[SOGGA] RhPdO2 delafossite, -0.8% [0001] uniaxial strain: D(E) averaged from about 0.2 eV below to about 0.2 eV above E_F = 0.160 states/eV per atom, average Fermi velocity = 5.473 10⁵ m/s, total energy per atom referenced to zero strain = 0.671 meV/atom, longitudinal stress in uniaxial tension (+) or compression (−) = -2.298 GPa
[PET-OMAD-S (machine-learned potential)] monoclinic V5Pd (C2/m): bulk modulus B_0 = 188 GPa